PBEsol gives tetragonal ordered Ge0.5Si0.5O2 (space group No. 113) (biaxial ε_∥ = -1.2%, (100) plane) a hole effective mass (harmonic mean over directions) of 1.328 m₀, a strain energy per atom of 3.858 meV atom⁻¹ and an average in-plane stress (tensile positive) of -5.627 GPa. LDA predicts that orthorhombic Pb3Si5 (space group No. 38) has an atomic volume of 25.1 Å3/atom. PBE predicts that tetragonal BaCo2Bi2O (space group No. 123) (biaxial ε_∥ = -0.75%, (001) plane) has a density of electronic states g(E) within roughly 0.2 eV on either side of the Fermi level of 1.089 states/eV per atom, a spin polarization P close to the Fermi level of -31.10 %, a largest local spin magnetic moment μ_spin of 1.383 μ_B, a strain energy per atom of 0.854 meV atom⁻¹ and an average in-plane stress (tensile positive) of -0.658 GPa. GFN1-xTB (tight binding) gives hexagonal W3ZrSe8 (space group No. 187) an atomic volume of 20.1 Å3/atom. PBEsol predicts that In4CN3 (space group Pm-3m) has a VRH Poisson's ratio of 0.264, a longitudinal acoustic velocity (polycrystalline average) of 5.932 km/s, a transverse elastic wave velocity in the polycrystal of 3.359 km/s and a Debye temperature (elastic) of 475.4 K. r2SCAN predicts that cubic TiGeO4 (space group No. 216) has an atomic volume of 22.7 Å3/atom. r2SCAN predicts that orthorhombic Nb3VO8 (space group No. 65) (remark: not the ground state) has a net magnetic moment μ of 0.33 Bohr magnetons per atom. PBE+D3(BJ) predicts that Sn3ReS8 (space group P-6m2) has a density of electronic states g(E) within roughly 0.4 eV on either side of the Fermi level of 0.195 states/eV per atom. PBEsol predicts that orthorhombic TiMoP (space group No. 31) (biaxial ε_∥ = -1.2%, (001) plane) has a density of electronic states g(E) within roughly 0.4 eV on either side of the Fermi level of 0.573 states/eV per atom, a strain energy per atom of 5.340 meV atom⁻¹ and an average in-plane stress (tensile positive) of -4.932 GPa. PBEsol gives cubic ZrSi5N8 (space group No. 216) an E_form of -1.10 eV per atom. PBEsol gives monoclinic HfVTi2O8 (space group No. 3) a largest local spin magnetic moment μ_spin of 0.884 μ_B. PBE predicts that monoclinic GaAl2P3 (space group No. 8) has a unit-cell parameter a of 20.17 angstrom, a lattice constant b of 3.887 angstrom, a c of 6.386 angstrom, a crystal density of 2.873 g/cm³, a nearest-neighbor distance averaged over all atoms of 2.380 angstrom and a β angle of the conventional unit cell of 90.01 degrees. PBEsol gives Zn3S2Se (space group P2/m) a mean bond length between the Zn site and its 6 nearest neighbours of 2.600 angstrom. PBE predicts that rhombohedral AuLi7O4 (space group No. 166) has an atomic volume of 12.9 Å3/atom. PBE predicts that wurtzite SiC (biaxial ε_∥ = +1.5%, (0001) plane) has a wavenumber of the lowest-lying optical phonon at the Brillouin zone centre (negative if imaginary) of 268.7 1/cm. PET-MAD-S 1.6+D3(BJ) (machine-learned potential) gives orthorhombic TaMo2ReS8 (space group No. 25) (biaxial ε_∥ = -1%, (010) plane) an atomic volume of 17.7 Å3/atom. MACE-MPA-0 (machine-learned potential) gives tetragonal Ca2TiMnO6 (space group No. 123) (remark: not the ground state) an atomic volume of 11.4 Å3/atom. SCAN gives orthorhombic ordered Hf0.5Ti0.5C (space group No. 59) (remark: doubtful: it includes the strain energy of another functional's geometry) an E_form of -1.03 eV per atom. LDA predicts that antiperovskite Mn3PdN (space group No. 221) (remark: not the ground state) has a net magnetic moment μ of 1.37 Bohr magnetons per atom. vdW-DF predicts that YAg4In (space group F-43m) has a calculated E_gap of 0.00 eV. GW (G₀W₀@PBE) gives zinc-blende AlP a calculated minimum direct band gap of 3.952 eV. In experiments on it, the smallest direct gap is 3.63 eV (zincblende, 4 K, optical). PBE predicts that trigonal YScFe2O6 (space group No. 164) has a crystal density of 4.712 g/cm³, a nearest-neighbor distance averaged over all atoms of 1.991 angstrom, a unit-cell parameter a of 3.487 angstrom, a c of 11.43 angstrom and a mean bond length between the Fe site and its 5 nearest neighbours of 1.971 angstrom. GLLB-SC predicts that RbAlSiO4 (space group P63) (+3% uniaxial strain along [11-20], other dimensions held) has a calculated E_gap of 8.33 eV. r²SCAN+rVV10 predicts that orthorhombic PtGe (biaxial ε_∥ = +1%, (001) plane) has a density of electronic states g(E) within roughly 0.2 eV on either side of the Fermi level of 0.231 states/eV per atom.